Simulation summary

crystal	symmetry	case	functional	remark	substitutional energy [eV]
In6AlPSb6	P1	Cd substitutional on In (site 3 of 3), 1/12 substitution	PET-OMat-S (machine-learned potential)	-	0.39
In3PAs2	P21	Mg substituting for In (site 2 of 3), 1 in 12	PBEsol	-	0.00
ordered Sc0.25In0.5Al0.25N	P2/m	C substitutional on N (next to 2 Al, 3 In and 1 Sc), 1/16 substitution	LDA	doubtful: it includes the strain energy of another functional's geometry	3.85
Nb10Si7 (niobium silicide)	P-31m	As substitutional on Si (6-fold site), 1/14 substitution	PBEsol	-	0.04
intermetallic TiPt6Sn	P4/mmm	Pb substitutional on Sn, 1/4 substitution	MACE-MPA-0 (machine-learned potential)	-	1.12
anatase TiO2	-	Zn substitutional on Ti, 1/10 substitution	HSE06	-	10.94
Pb3Hf2SnO9 (lead hafnium tin oxide)	P3m1	P substitutional on O (site 2 of 3), 1/18 substitution	MACE-MPA-0+D3(BJ) (machine-learned potential)	-	5.30
intermetallic TiCr	P6_3/mmc	vanadium substitutional on Cr, 1/18 substitution	r2SCAN	-	-0.04
ScAgGe (scandium silver germanide)	P-6m2	Al substitutional on Ge, 1/12 substitution	r2SCAN	-	0.12
InGa5AlAs7 (indium gallium aluminum arsenide)	Cm	Se substitutional on As (site 7 of 7), 1/21 substitution	PET-OMat-S+D3(BJ) (machine-learned potential)	-	-0.22
Ba2Ca2PBiO	I4mm	Sr substitutional on Ba (6-fold site), 1/10 substitution	optB88-vdW	doubtful: it includes the strain energy of another functional's geometry	-0.06
ordered Ga0.25Al0.75P	Pmm2	Hg substitutional on Al (site 1 of 2), 1/12 substitution	PET-OMat-S (machine-learned potential)	-	2.16
SnGe3Si6	R3m	P substituting for Si (site 6 of 6), 1 in 42	BEEF-vdW	doubtful: it includes the strain energy of another functional's geometry	0.58
Mg2SiO4	Cmc21	Zr substituting for Mg (4-fold site), 1 in 12	r2SCAN	-	3.60
KClF6	R-3	S substitutional on Cl, 1/4 substitution	LDA	doubtful: it includes the strain energy of another functional's geometry	-4.81
AlB2-type VB2	P6/mmm	Gd substitutional on vanadium, 1/8 substitution	PBEsol	-	2.47
PtNi3O6	R3	Au substituting for Ni (site 3 of 3), 1 in 12	HSE06	-	3.70
intermetallic Mg6YAg4	P-6m2	Ca substitutional on Mg (4-fold site), 1/18 substitution	LDA	doubtful: it includes the strain energy of another functional's geometry	0.20
AuCuTeSe3	P2_1/m	Sb substitutional on Te, 1/4 substitution	r2SCAN	-	0.65
SrPt3P (strontium platinum phosphide)	C2/m	Pd substitutional on Pt (12-fold site), 1/18 substitution	HSE06	doubtful: it includes the strain energy of another functional's geometry	-0.10
intermetallic SrLa2Bi9	P4/mmm	Ge substitutional on Bi (site 2 of 4), 1/18 substitution	AM05	doubtful: it includes the strain energy of another functional's geometry	0.47
B20 PtAl	P213	Co substituting for Al, 1 in 16	MACE-MPA-0 (machine-learned potential)	-	2.06
ordered Ge0.6Si0.4	Imm2	Sn substitutional on Si (site 2 of 4), 1/20 substitution	HSE06	-	0.31
Cs2MgCdP2	P-4m2	Sb substituting for Cd, 1 in 8	r2SCAN	-	2.29